At the HSE06 level, the ytterbium ruthenium silicide YbRu2Si2 in I4/mmm shows a density of states within about 0.4 eV of the Fermi level of 0.448 states/eV per atom.

According to evGW0@r2SCAN, Sr3GeO4 in Amm2 has a calculated smallest direct gap of 3.575 eV.

At the LDA level, ZnTe (zinc telluride) in C2/m shows a calculated band gap of 0.78 eV. In the lab, ZnTe (F-43m) shows a band gap of 2.3 eV (300 K).

According to PBEsol, MgInZr8Au2 in I4/mmm has a bulk modulus of 99 GPa.

At the r²SCAN level, Hg2STe in P3m1 shows a volume of 30.6 Å³ per atom.

According to DD-RSH-CAM+SOC, 3R-YCuO2 (under biaxial strain of +1% in the (11-20) plane) has a calculated band gap of 4.96 eV. Experimentally, unstrained YCuO2 (phase not stated) has an optical gap of 3.5 eV.

According to r²SCAN, Cu2ZnSnSe2Te2 in Fmm2 has a density of states within about 0.2 eV of the Fermi level of 0.079 states/eV per atom.

According to HSE06, BaSiP2O8 in C2/m (-3% uniaxial strain along [010], other dimensions held) has a calculated band gap of 7.40 eV.